DFT results

MgP3O9 (#9); DFT (r2SCAN); energy above hull 100 meV/atom; cohesive energy 5.16 eV/atom; density 2.63 g/cm³
AuRu3Y4 (#123), ruthenium-99 Mössbauer spectra; DFT (r2SCAN); mean isomer shift against Ru metal -0.15 mm/s
InPd6Nb (#123); DFT (r2SCAN); plasma frequency 2.29 eV; rms Fermi velocity 4.66 ×10⁵ m/s; resistivity times mean free path 49.2 ×10⁻¹⁶ Ω m²; lowest plasma frequency 2.24 eV; highest plasma frequency 2.39 eV; resistivity times mean free path along best axis 45.8 ×10⁻¹⁶ Ω m²
C15H15FN2OS (Cc); r2SCAN+rVV10; distance to the next valence band 0.21 eV
LiAm(CO3)2 (C2/c); DFT (r2SCAN); hole mass (at 12° from a) 9.2 m_e; hole mass (along b) 14 m_e; hole mass (at 12° from the normal to the ab plane) 39 m_e
NbGdSrBaO6 (#2); DFT (r2SCAN); electrons per atom (filled shells, Ba 5p) 5.9; band centre from the valence band top (filled shells, Ba 5p) -10.47 eV; electrons per atom (filled shells, Gd 5d) 1.3; band centre from the valence band top (filled shells, Gd 5d) -2.35 eV; electrons per atom (filled shells, Gd 4f) 7.1; band centre from the valence band top (filled shells, Gd 4f) -1.79 eV
ZnNi4Ti3 (#166); DFT (r2SCAN); colour CIELAB (L*) 73; colour CIELAB (a*) -2; colour CIELAB (b*) -5; colour CIELAB (C*) 6
Sn4Ag4Pr3 (#71); DFT (r2SCAN); unscreened plasma energy of free electrons 2.87 eV; least unscreened plasma energy over polarisations 2.15 eV; lowest plasmon 12.41 eV; sunlight absorbed by an opaque piece 50 %; daylight through a 10 nm film 24 %; width of hyperbolic range 0.00 eV
Cu3NiZr2Si4 (#115); DFT (r2SCAN); absorption of a small sphere in water (400 to 700 nm) 13 μm²/μm³; absorption of a small sphere in water (700 to 1350 nm) 4.8 μm²/μm³
NiRb2O2 (#139); r2SCAN+U; nearest neighbours (Ni–O) 1.70 Å; nearest neighbours (Rb–O) 2.86 Å
Y2TlLiS4 (#63); r2SCAN with spin–orbit coupling; valence spin splitting 0.00 meV; valence spin splitting coefficient α 0.00 eV Å; conduction spin splitting 0.00 meV; conduction spin splitting coefficient α 0.00 eV Å
InRh3Mn2 (#65); DFT (r2SCAN); states at the Fermi level 0.42 per eV per atom
HfTe (P4/nmm); r2SCAN+rVV10; elastic constant (C11) 158 GPa; elastic constant (C12) 87.0 GPa; elastic constant (C13) 24.3 GPa; elastic constant (C33) 40.5 GPa; elastic constant (C44) 29.6 GPa; elastic constant (C66) 79.9 GPa
NbSe2I2 (#12); r2SCAN+rVV10; electron mass within layers 1.1 m_e; electron density of states mass 2.3 m_e; effective density of conduction states at 300 K 8.5e+19 per cm³; distance to the next conduction band 0.49 eV; hole mass 2.0 m_e; hole mass within layers 1.9 m_e
Ba3LaNb2O9 (P-3m1); DFT (r2SCAN); nearest neighbours (Nb–O) 1.96 Å; nearest neighbours (La–O) 2.36 Å; nearest neighbours (Ba–O) 2.89 Å
MnH6S4O16 (#14); r2SCAN+U+rVV10; electrons per atom (filled shells, Mn 3d) 5.1; band centre from the valence band top (filled shells, Mn 3d) -1.71 eV; electrons per atom (filled shells, H 1s) 0.4; band centre from the valence band top (filled shells, H 1s) -9.61 eV; electrons per atom (filled shells, S 3p) 1.3; band centre from the valence band top (filled shells, S 3p) -7.65 eV
GdLuP2O8 (#119); DFT (r2SCAN); mean spins with what they induce (Gd) 7 μB
Fe3Cl8 (#12); hybrid DFT (HSE06); calculated band gap 2.61 eV
ZrGeCl6 (#12); r2SCAN+rVV10; calculated least direct gap 2.68 eV
Sr2Pd4InSn3 (P-4m2); DFT (r2SCAN); permittivity at 633 nm (ε1) -13; permittivity at 633 nm (ε2) 10
SnIn5Zr6 (#71); DFT (r2SCAN); interband ε2 (0.5 eV) 24; interband ε2 (0.75 eV) 17; interband ε2 (1 eV) 16; interband ε2 (1.25 eV) 20; interband ε2 (1.5 eV) 21; interband ε2 (2 eV) 17
RuAu2F8 (#2); r2SCAN+rVV10; mean Bader charge (Au) 1.00 e; mean Bader charge (Ru) 2.43 e; mean Bader charge (F) -0.55 e
RbHS3 (#4); r2SCAN+rVV10; mean Bader basin volume (Rb) 27.8 Å³; mean Bader basin volume (H) 4.5 Å³; mean Bader basin volume (S) 29.5 Å³
TaCrGaO6 (#102); r2SCAN+U; mean Bader basin volume (Ga) 6.9 Å³; mean Bader basin volume (Cr) 6.8 Å³; mean Bader basin volume (Ta) 8.9 Å³; mean Bader basin volume (O) 11.8 Å³